First-principles data

PBE predicts that HfSe2 in P63/mmc (at 2 GPa) (remark: doubtful: it includes the strain energy of another functional's geometry) has an enthalpy referenced to the octahedrally coordinated 1T polymorph of 172.5 meV/atom.